First-principles data

We ran HSE on VTaB4 (Pmma) and found that its lowest optical phonon at the zone centre (negative if imaginary) is 128.4 cm⁻¹.